Crystal, Symmetry, Functional, Reflectance (450 nm) [%], Reflectance (550 nm) [%], Reflectance (633 nm) [%], Reflectance (650 nm) [%]
orthorhombic SnZn₂Ag₅, #71, r²SCAN, 75, 79, 80, 80